Simulation summary

With r2SCAN+rVV10, we obtain for BaSrI₄(110) (space group P2₁2₁2₁) a surface formation energy of 0.32 J/m^2.
With r²SCAN, we obtain for the (112) surface of TiVAl2 (space group I4/mmm) a vacuum work function of 4.41 eV.
Calculations on a neutral O monovacancy in CeSc₃In₄(BO₃)₈ (space group R3̄) (O-rich) with HSE yield an energy of formation of 5.24 eV.
Calculations on Co₂VIn (space group Fm3̄m) (elements: metals) with r²SCAN yield a minimum swap energy ΔE_swap over pairs of unlike atoms of 0.36 eV.
With r²SCAN, we obtain for PrCo₂Ga (space group Pmma) (remark: 4f moments left out; the magnetic order is undecided) a maximum magnetic moment on an individual atom of 1.98 Bohr magnetons, a μ0M of 0.58 T, a magnitude of the spin polarisation of the Fermi-level density of states of 7 % and an energy change from FM to the most stable non-FM ordering of 3 meV per magnetic atom.
Calculations on LiCu₂PSe₄(112) (space group I4̄) with r2SCAN+rVV10 yield a surface formation energy of 0.47 J/m^2.
With r2SCAN+rVV10, we obtain for In3Se4S (space group Cm) an energy relative to competing phases of 79 meV/atom.
With r2SCAN, for its lowest face, we obtain for Zr16Co2As17 (space group P-3m1) a surface energy γ of 0.30 J/m^2 and a work function of 5.80 eV.
Calculations on Lu₁₆Ti₁₅TeO₅₆ (space group R3̄m) with r²SCAN yield a density of 7.45 g/cc, an energy relative to competing phases of 38 meV/atom and a cohesive energy of 6.92 eV per atom.
Calculations on MgSe (space group Cmc21) with r²SCAN yield a magnetic moment per atom of 0.00 μB/atom.
With r²SCAN, we obtain for Sc₂HfN₃ (space group P6₃/mmc) a maximum magnetic moment on an individual atom of 0.13 Bohr magnetons, a μ0M of 0.08 T and a magnitude of the spin polarisation of the Fermi-level density of states of 3 %.
Calculations on barium iron arsenide (BaFe₂As₂) (space group I4/mmm) with r²SCAN yield a density of 6.15 g/cc, an energy relative to competing phases of -90 meV/atom, a cohesive energy of 4.11 eV per atom and a density of states at the Fermi energy of 0.09 per eV per atom.
With the study of doping limits (r2SCAN, against HSE06's band edges), we obtain for BiMgSbO₆ (space group P4₂nm) a p-type doping limit above the VBM of 0.86 eV and an n-type doping limit (E_CBM − EF) of -1.03 eV.
Calculations on Sc2Ni2SnTe (space group I-42d) with RPBE yield a hydrogen adsorption energy calculated with the RPBE functional of -0.59 eV.
With r²SCAN, we obtain for Cu₄WO₅ (space group I4) a bulk modulus B0 of 151 GPa.
Calculations on HfTi₂Fe₆Si₃ (space group Immm) with HSE yield a calculated E_gap of 2.03 eV.
Calculations on RhCuAl₂(112) (space group Cmme) with r²SCAN yield a surface formation energy of 1.93 J/m^2.
With r2SCAN+rVV10, harmonic, we obtain for LuGeSe₃ (space group R3̄) a r2SCAN frequency of the lowest optical mode at Γ (negative values denote imaginary frequencies) of 47 cm-1, a maximum Γ-point phonon frequency ω_max (r²SCAN, no non-analytic term correction) of 329 cm-1, a lowest r2SCAN phonon frequency at zone-boundary points q = G/2 (negative if imaginary) of 20 cm-1, a softest unstable phonon frequency calculated with the r2SCAN functional (negative, or 0 if there is none) of 0 cm-1, a maximum phonon energy ħω_max (r²SCAN) of 331 cm-1 and a phonon DOS centroid (r2SCAN) of 147 cm-1.
With r²SCAN, we obtain for Sr₃Ga₃Ge₂TaO₁₄ (space group P321) an ε∞ (r2SCAN) of 3.38.
Calculations on Pd₃Ge(031) (space group Pnma) with r²SCAN yield a vacuum work function of 4.75 eV.
Calculations on Y₂HgMn₄Te₄O₂₄ (space group P1) with r2SCAN+U yield a calculated E_gap of 2.31 eV.
Calculations on In₇As₅Te₃ (space group Cm) with r2SCAN+rVV10 yield a formation energy from the elements of -0.37 eV per atom.
Calculations on niobium tetratelluride (NbTe₄) (space group P4/ncc) with r2SCAN+rVV10 yield a shear modulus G of 25 GPa and a modulus of elasticity in tension of 63 GPa.
With r²SCAN, we obtain for Rh5Cu (space group P4/mmm) a magnetic moment per atom of 0.00 μB/atom.